With HSE12s, we obtain for the point defect Sc_Ti in tetragonal TiVAl2 [P4/mmm] (1 in 9) a DOS near EF (about ±0.4 eV) of 0.406 states/eV per atom.